Simulation summary

GeTiO4 [P-421m] (fixed GeSiO4 cell) was studied in PBEsol, where its conduction-band effective mass equals 1.16 m₀.
NaAgClBr [R3m] was studied in PBEsol, where its harmonic mean of the directional hole effective masses equals 1.107 m₀.
Within WC, Cs2TlNiF6 [Fm-3m] is found to have a density of states within about 0.2 eV of the Fermi energy of 0.219 states/eV per atom, a spin polarisation in the vicinity of the Fermi level of 99.98 % and a maximum atom-resolved spin moment of 0.972 Bohr magnetons.
Ag2CuNi [P4/mmm] (at 16 GPa) was studied in PBEsol, where its density of states within about 0.2 eV of the Fermi energy equals 0.507 states/eV per atom.